At the DFT code (PBE) level, AlIn3As4 on +0%-strained AlGa3Sb4 (cation first) (remark: positive if it keeps its carrier in the second material) shows a VBM offset of 0.499 eV and a CBO of -0.672 eV.
According to our DFT code (PBE), In2PAs on GaInAs2 at +0% strain, cation first (remark: positive if it keeps its carrier in the second material) has a VBM offset of 0.145 eV and a CBO of 0.157 eV.
According to VASP (PBE), AlIn3As2Sb2 on −0.5%-strained InAs (cation first) (remark: positive if it keeps its carrier in the second material) has a VBM offset of -0.257 eV and a CBO of 0.580 eV.
At the DFT code (PBE) level, SiGe on SiGe at +2.2% strain, with Ga–Sb pairs (remark: positive if it keeps its carrier in the second material) shows a VBM offset of 0.486 eV and a CBO of -0.486 eV.